DFT results

We ran LAK on r²SCAN geometries on an O atom (bonded to 3 In and 1 Ga; 3.78 Å from the defect) at an O vacancy holding two H (charge 0; as two H on metals; the missing O was bonded to 1 In and 2 Ga; nearest metals Ga at 2.0 Å, Ga at 2.1 Å, In at 2.4 Å, In at 2.9 Å and Ga at 3.6 Å) in amorphous indium gallium oxide with an atomic In:Ga ratio of 2:1 (remark: such values missed their lab check; a learned potential made the glass) and found that its NQCC C_Q for ¹⁷O is -2.64 MHz.

When an O atom (bonded to 1 Ga and 3 Zn; 3.62 Å from the defect) at interstitial H (charge -1; as a hydroxyl; nearest metals Ga at 2.4 Å, Ga at 2.4 Å, Zn at 2.6 Å, Ga at 3.2 Å and Ga at 3.3 Å) in a-InGaZnO4 obtained at a quenching rate of 3 K ps⁻¹ is calculated with LAK on r²SCAN geometries (remark: such values missed their lab check; a learned potential made the glass; it may ionize in a larger cell; metals trap two of the electrons, and in HSE06 such forms are almost never as stable as charge +1), the NQCC C_Q for ¹⁷O is -2.73 MHz.

We ran r²SCAN with semicore states on an O atom (bonded to 2 Ga at 1.77 to 1.79 Å) in amorphous indium gallium oxide with an atomic In:Ga ratio of 1:5 (defect-free quenched configuration #4) (remark: such values missed their lab check; a learned potential made the glass) and found that its NQCC C_Q for ¹⁷O is 5.12 MHz.

When an O atom (bonded to 3 In and 1 Zn at 2.00 to 2.28 Å) in amorphous phase of In-Ga-Zn-O with 2:1:3 cation stoichiometry (defect-free quenched configuration #7) is calculated with LAK on r²SCAN geometries (remark: such values missed their lab check; a learned potential made the glass), the NQCC C_Q for ¹⁷O is -1.77 MHz.

We ran LAK on r²SCAN geometries on an O atom (bonded to 2 Ga and 1 Zn at 1.82 to 2.05 Å) in amorphous phase of In-Ga-Zn-O with 1:3:6 cation stoichiometry (defect-free quenched configuration #7) (remark: such values missed their lab check; a learned potential made the glass) and found that its NQCC C_Q for ¹⁷O is 4.99 MHz.

We ran HSE06 on r²SCAN geometries on an O atom (bonded to 3 In and 1 Zn; 3.17 Å from the defect) at an O vacancy holding one H (charge -1; as H on metal; the missing O was bonded to 3 In; nearest metals In at 1.7 Å, In at 2.0 Å, In at 2.3 Å, In at 2.9 Å and Zn at 3.4 Å) in amorphous indium zinc oxide with an atomic In:Zn ratio of 5:1 (remark: such values missed their lab check; a learned potential made the glass; the structure isn't a minimum in HSE06; it may ionize in a larger cell; metals trap two of the electrons, and in HSE06 such forms are almost never as stable as charge +1) and found that its NQCC C_Q for ¹⁷O is 4.94 MHz.

We ran r2SCAN meta-GGA on an O atom (bonded to 2 Ga and 1 Zn; 2.89 Å from the defect) at an O vacancy with one H 3.8 Å away (charge -1; as H on metal; the missing O was bonded to 3 Ga; the metals nearest to the vacant site are Ga at 1.4 Å, In at 2.1 Å, Zn at 2.4 Å, Ga at 3.3 Å and Ga at 3.4 Å) in amorphous phase of In-Ga-Zn-O with 1:3:2 cation stoichiometry (remark: such values missed their lab check; a learned potential made the glass; metals trap two of the electrons, and in HSE06 such forms are almost never as stable as charge +1) and found that its NQCC C_Q for ¹⁷O is 5.14 MHz and its asymmetry parameter of the nuclear quadrupole interaction is 0.48.

We ran HSE06 on r²SCAN geometries on an O atom (bonded to 2 In and 1 Ga; 2.92 Å from the defect) at an O vacancy holding one H (charge -1; as H on metal; the missing O was bonded to 3 Ga; nearest metals Ga at 1.6 Å, In at 2.2 Å, Ga at 2.3 Å, Ga at 2.9 Å and Ga at 3.4 Å) in amorphous indium gallium oxide with an atomic In:Ga ratio of 1:2 (remark: such values missed their lab check; a learned potential made the glass; metals trap two of the electrons, and in HSE06 such forms are almost never as stable as charge +1) and found that its NQCC C_Q for ¹⁷O is -4.02 MHz.